Computed values

compound, symmetry, case, method, result
WAl5, P6322, "lead-for-aluminum substitution (Pb_Al) (site 1 of 3), 1 out of 40", DFT-PBEsol, average DOS within approximately ±0.4 eV of the Fermi level 0.205 states/eV per atom
Y5AuSe4, I4/m, -, DFT-HSE06, average DOS within approximately ±0.2 eV of the Fermi level 0.254 states/eV per atom
HfZrAg, I4mm, "(100) surface, 6.4 Å thick", DFT (LDA), work function 3.77 eV
SrAg2Te2, P-3m1, -, DFT-PBEsol, CBM effective mass 0.09 m_0